DFT results

- a free-standing (110) film of 8 cation layers cut from monoclinic (P21/c) Hf0.5Zr0.5O2, Hf and Zr in alternate planes, with 1 HF taken up on each face per 38 Å² cell: one-shot HSE06 on r²SCAN+rVV10 orbitals and geometries (remark: not checked against measurements; sensitive to the arrangement of H) change in ionization potential relative to the bare film (from the bulk VBM, averaged over both surfaces) 1.57 eV